{"compound": "4H-SiC", "space_group": "P63mc", "system": "Be on Si's site next to F on C's site, 4H polytype, charge 0, spin 1/2, on the hexagonal site of Si and the quasi-cubic site of C, about C1 symmetry, nucleus: Si with 4 C at 1.84 to 1.91 Å, 3.12 Å from the atom with the most spin", "method": "PBEsol on HSE06 geometries", "remark": "this charge is never the stable one; the isotropic part lacks core polarization", "Fermi-contact hyperfine coupling a for silicon-29 [MHz]": -78.3, "²⁹Si anisotropic hyperfine parameter b (with A∥ = a + 2b) [MHz]": -1.22}
{"compound": "GaN(0001) with 0.75 ML F (relative to top-layer Ga)", "system": "ligand transfer F* + Hhfac → hfac* + HF, which hands hfac to a top Ga atom (originally bonded to 3 N and 3 F), 1.40 nm² cell", "method": "transition-state theory on r2SCAN+rVV10", "remark": "this method missed its lab check on barriers; a higher saddle may lie on the way; other bonds change too; the polar slab has an unscreened field; the products lie above the transition state", "log10 of the first-order rate constant in s⁻¹ for reaction of the adsorbed reactant at 150 °C": 7.2, "log10 of the first-order rate constant in s⁻¹ for reaction of the adsorbed reactant at 250 °C": 8.2, "log10 of the first-order rate constant in s⁻¹ for reaction of the adsorbed reactant at 350 °C": 8.9}
{"compound": "amorphous In-Ga-O with In:Ga = 2:1", "system": "H atom (of a hydroxyl; nearest O at 0.975 and 1.81 Å; its O has In at 2.11 Å (which has 6 O), In at 2.14 Å (6 O), In at 2.35 Å (6 O)) at interstitial H (charge -1; as a hydroxyl; nearest metals In at 2.4 Å, In at 2.5 Å, In at 2.5 Å, In at 2.6 Å and Ga at 3.0 Å)", "method": "LAK on r2SCAN geometries", "remark": "such values missed their lab check, which had only other elements; a learned potential made the glass; metals trap two of the electrons, and in HSE06 such forms are almost never as stable as charge +1; includes a lasting rearrangement of the glass", "quadrupolar coupling C_Q(²H) [MHz]": 0.258, "quadrupolar asymmetry parameter ηQ": 0.05}
{"compound": "gaseous CoCp(NMe3)", "system": "name: (cyclopentadienyl)(trimethylamine)cobalt", "method": "G0W0@ωB97X-D3(BJ)//ωB97X-D3(BJ)", "remark": "not checked against measurements", "BE of occupied level 13 (levels counted from the highest, degeneracies grouped) [eV]": 12.4, "BE of occupied level 14 (levels counted from the highest, degeneracies grouped) [eV]": 12.7, "BE of occupied level 15 (levels counted from the highest, degeneracies grouped) [eV]": 12.8, "BE of occupied level 16 (levels counted from the highest, degeneracies grouped) [eV]": 13.7, "BE of occupied level 17 (levels counted from the highest, degeneracies grouped) [eV]": 14.0, "BE of occupied level 18 (levels counted from the highest, degeneracies grouped) [eV]": 14.9}
{"compound": "S-doped InN (P63mc, 6.25% of N sites substituted, 2.0×10²¹ cm⁻³)", "system": "periodic array of neutral dopants, at the undoped r2SCAN lattice, no spin-orbit coupling", "method": "LAK on r2SCAN geometries", "remark": "not checked against measurements", "height of the Fermi level above the conduction band bottom for rigid-band doping of the pure crystal to the same free-electron density [eV]": 2.016, "rigid-band DOS at EF of the host at the same n-type carrier concentration [per eV per cm³]": 2.9e+21}
{"compound": "Ni2Si", "space_group": "Pnma", "system": "Ar migration by the interstitial mechanism, at rest Ar takes a site of Si and pushes that atom out, in the slowest direction, along [001]", "method": "RPBE + harmonic transition-state theory on rescaled r2SCAN geometries and vibrations", "remark": "not checked against measurements; the whole cell distorts with the interstitial, so it may depend much on the cell's size; the small cell strains the interstitial, raising its energy; the small cell strains the saddle, raising its energy; one hop wasn't confirmed by a DFT saddle, so a barrier may be higher; a lower path may have been missed; most of the impurity would be trapped at vacancies, so a measured diffusivity would be lower; reaching this path from the most stable site may cost more", "common logarithm of the diffusion constant in m² s⁻¹ at 100 °C": -19.9, "common logarithm of the diffusion constant in m² s⁻¹ at 400 °C": -14.2, "common logarithm of the diffusion constant in m² s⁻¹ at 800 °C": -11.6, "effective activation energy of diffusivity, −kB d(ln D)/d(1/T), at 400 °C [eV]": 0.95, "common logarithm of the diffusion frequency factor D₀ in m²/s at 400 °C": -7.1}
{"compound": "bixbyite La2O3", "system": "tantalum replacing lanthanum (TaLa), on the 24d site with 6 O neighbours at a mean 2.45 Å", "method": "r2SCAN with HSE06 band edges", "remark": "a lower state may be missing; a further charge may be stable", "maximum stable charge state [e]": 2}
{"compound": "gaseous Rh(MeCp)(cod)", "system": "name: (1,5-cyclooctadiene)(methylcyclopentadienyl)rhodium", "method": "binary-encounter-Bethe (BEB) theory on G0W0 levels//ωB97X-D3(BJ)", "remark": "not checked against measurements", "maximum of the total ionization cross section σ_ion(E) for electron collisions [Å²]": 45.5, "electron energy at the ionization cross section maximum [eV]": 70}
{"compound": "(0001) Al0.25Ga0.75N capped with Al2O3", "system": "interstitial H (charge -1; 4.8 Å into the Al0.25Ga0.75N from the interface at the N face (000-1) of Al0.25Ga0.75N; nearest its centre are H at 0.0 Å, Al at 1.7 Å and Ga at 1.8 Å) in a stack", "method": "PBEsol on HSE06 geometries", "remark": "atoms' shifts narrowly missed their lab check; one small model of the interface; the glass has partly ordered", "initial-state Ga 2p BE with the defect minus that without it, for one atom 3.7 Å from the defect center [eV]": -0.42, "initial-state Al 2p BE with the defect minus that without it, for one atom 3.8 Å from the defect center [eV]": -0.43}
{"compound": "single O adatom on the Re(0001) surface", "method": "RPBE", "remark": "not checked against measurements", "adatom binding energy relative to the free atom (negative = bound) [eV]": -6.193}
{"compound": "clean TiN(100) surface", "system": "ordered monolayer of the thiol C6HF5S (R-SH → RS* + ½ H2, R = pentafluorophenyl), 3.2 molecules per nm², 2 per cell", "method": "rev-vdW-DF2", "remark": "this kind of calculation missed its lab check; such tilts were far too large", "average tail tilt angle from the surface normal [°]": 44.5}
{"compound": "Cl2/fluorinated m-ZrO2(-111) (18.0 F nm⁻²)", "system": "coverage 0.75 per nm², intact", "method": "r2SCAN+rVV10", "remark": "not checked against measurements; the surface is metastable, as it has a lower form", "electronic adsorption energy ΔE_ads, exothermic negative [eV]": -0.38}